We ran r2SCAN on r2SCAN+rVV10 geometries on a Mo atom (in F6Mo; bonded to 6 F, and to O of the surface) of reacted MoF6 (split into F5MoO (with O from the slab, on Ga) and F (on Ga)) on hydroxylated β-Ga2O3(010), with 5.8 terminal OH and 5.8 bridging OH per nm² (coverage 0.73 per nm²) (remark: other products may be lower; less sure, as electrons probably drifted into a level that the hole pulls down) and found that its atoms-in-molecules (AIM) charge on Mo with the core vacancy present and its charge counted is 2.76 e and its number of electrons gained by the adsorbate on core-hole formation from Bader analysis, which overestimates the charge transfer is 0.55.
We ran r²SCAN on Se replacing S paired with Se replacing S (SeS–SeS) in 2H-molybdenum disulfide in No. 194 (2H phase, at the experimental lattice parameters, q = 0) and found that its average net Bader charge of 3 molybdenum atoms at a distance of 1.9 Å from the defect centre is 1.15 e, its average net Bader charge of 11 sulfur atoms at a distance of 3.5 Å from the defect centre is -0.63 e, its atoms-in-molecules (AIM) charge of one molybdenum atom 3.7 Å from the defect's center is 1.24 e, its average net Bader charge of 2 molybdenum atoms at a distance of 4.8 Å from the defect centre is 1.24 e, its average net Bader charge of 2 molybdenum atoms at a distance of 4.9 Å from the defect centre is 1.24 e and its atoms-in-molecules (AIM) charge of one sulfur atom 5.7 Å from the defect's center is -0.62 e.